Task: estimate the ωB97M-V//ωB97X-D3(BJ) result for gaseous InF(NH2) (name: amidofluoroindium).
Answer: proportion of In 5s character in the vertically ionised molecular orbital 44 %, proportion of N 2p character in the vertically ionised molecular orbital 20 %, proportion of In 5p character in the vertically ionised molecular orbital 18 %, proportion of F 2p character in the vertically ionised molecular orbital 8 %, vacated-MO fraction outside the free atoms' occupied AO shells (vertical ionization) 6 % and r_rms of the orbital vacated on vertical ionisation 1.8 angstrom

Q: What does HSE06 ΔSCF give for the mean line of the regular Si atoms inside the amorphous SiO2 on the channel's upper face in a stack of HfO2/SiO2 gate stack on Si(110) (remark: one small model of the interface; includes this model's interface dipole)?
A: The Si 2p core-level binding energy referenced to the VBM of silicon and calibrated against one experimental peak is 102.49 eV.

Q: What does HSE06-D3(BJ)//r2SCAN+rVV10 give for the reaction aniline → NHPh* + H* (by N-H scission) on amorphous Al2O3 with 7.2×10¹⁴ OH/cm² (1.11 nm² of surface per supercell) (remark: r2SCAN+rVV10 missed its lab check on barriers; one patch of a glass that a learned potential made; other bonds change too; the slab has a lower form)?
A: The transition-state energy relative to the adsorbed state is 1.32 eV and the transition-state level, with the zero of energy at the separated reactants is -0.18 eV.

Task: estimate the DFT (PBEsol) result for polar Pca2₁ ZrO2 with cation-site Gd and anion-site F fractions of 6.25% and 3.12% respectively (fully relaxed at zero stress, one Zr30Gd2O62F2 special quasirandom structure, uniform switching path that exchanges the polar and spacer layers) (remark: not checked against measurements).
Answer: activation barrier for ferroelectric switching 48.1 meV per formula unit, energy difference between the reversed and initial states at fixed dopant positions 30.5 meV per formula unit and spontaneous polarization Ps (half the switched charge along c) 50.3 μC/cm²